Within r²SCAN, PdYGe (Imm2) is found to have an energy of formation of -1.03 eV per atom.
Within r²SCAN, CaAl5P3 (Pm) is found to have an energy of formation of -0.51 eV per atom.
SnPd6Ni (P4/mmm) was studied in GGA-PBEsol, where its energy of formation equals -0.23 eV per atom.
Cr2VMgC2 (P6_3/mmc) was studied in r²SCAN, where its energy of formation equals -0.17 eV per atom.
Within r2SCAN+rVV10, SmK3Sb2 (Ia-3) is found to have an energy of formation of -0.79 eV per atom.
Within r2SCAN+rVV10, AuRhGe2S6 (Pm) is found to have an energy of formation of -0.38 eV per atom.
BaFeInO4 (Pc) was studied in r2SCAN+U, where its energy of formation equals -2.18 eV per atom.
Within r²SCAN, Ti3MgO6 (R-3) is found to have an energy of formation of -3.19 eV per atom.